Calculated properties

InSbS4 (P2/m) by rVV10 => E_f -0.36 eV per atom
BaAuSi2Ge (I4mm) by DFT-PBEsol => E_f -0.47 eV per atom
W2SnS5Te (Cm) by rVV10 => E_f -0.46 eV per atom
Ca4GeTe5 (I4) by DFT-PBEsol => E_f -1.32 eV per atom
NbTa2C2 (R-3m) by DFT (LDA) => E_f -0.66 eV per atom
Mg2SnGeO6 (R3) by BLYP => E_f -2.17 eV per atom
Ti6Al2P (P-62m) by hybrid DFT (HSE06) (remark: doubtful: it includes the strain energy of another functional's geometry) => E_f -0.63 eV per atom
LaInAl3 (I4mm) by r2SCAN+SOC => E_f -0.36 eV per atom
Cd3HgMn2Te6 (P3m1) by r2SCAN+rVV10 (remark: not the ground state) => E_f -0.46 eV per atom
V2NbC2 (C2/c) by hybrid DFT (HSE06) (remark: doubtful: it includes the strain energy of another functional's geometry) => E_f -0.64 eV per atom
Ag4TeSe (P4mm) by RPA@r2SCAN => E_f -0.04 eV per atom
KLiZnSe2 (I-4m2) by PET-OMat-S (machine-learned potential) => E_f -1.08 eV per atom
Zr2VSi2 (P4/mbm) by hybrid DFT (HSE06) (remark: doubtful: it includes the strain energy of another functional's geometry) => E_f -0.86 eV per atom
Al4N3P (P3m1) by DFT (LDA) => E_f -1.21 eV per atom
IrInS (Pmn2_1) by MACE-MPA-0 (machine-learned potential) (remark: doubtful: it relaxed to a cell whose proportions differ from the given one's by over 8%) => E_f -0.23 eV per atom
CsRbAg2S2 (P4mm) by DFT (r2SCAN) => E_f -0.75 eV per atom
K2BaCd2O4 (C2/m) by DFT (LDA) (remark: doubtful: it includes the strain energy of another functional's geometry) => E_f -1.70 eV per atom
Mg3Zr2 (R-3m) by r2SCAN+SOC => E_f 0.03 eV per atom
Ca3Zn3S4Te2 (P3m1) by hybrid DFT (HSE06) (remark: doubtful: it includes the strain energy of another functional's geometry) => E_f -1.16 eV per atom
Cu2ZnGeS3Te (Cm) by N12 => E_f -0.33 eV per atom
W2IrNi (P4/mmm) by DFT-PBEsol => E_f -0.12 eV per atom
PtIn2 (I4/mcm) by hybrid DFT (HSE06) => E_f -0.53 eV per atom
V2PdGa (P4/mmm) by DFT-PBEsol => E_f -0.30 eV per atom
Zn4SSe2Te (R3m) by PET-OMat-S (machine-learned potential) => E_f -0.64 eV per atom
ZrMoCo4 (F-43m) by optB88-vdW => E_f -0.13 eV per atom
Sr2RuAuSi2 (P-4m2) by r2SCAN+rVV10 (remark: doubtful: it includes the strain energy of another functional's geometry) => E_f -0.47 eV per atom
Zr2MoTiSi4 (Pm) by DFT (LDA) (remark: doubtful: it includes the strain energy of another functional's geometry) => E_f -0.74 eV per atom
CaTiPt2Ga (I-4m2) by OFR2 => E_f -0.89 eV per atom
Co3Nb2O8 (P-1) by DFT (r2SCAN) => E_f -2.11 eV per atom
niobium germanium carbide MAX phase (P6_3/mmc) by DFT-PBEsol => E_f -0.64 eV per atom
NaCuS (P-6m2) by DFT (LDA) => E_f -0.74 eV per atom
Ti2RuSi2 (P4/mbm) by MS-B86bl => E_f -0.78 eV per atom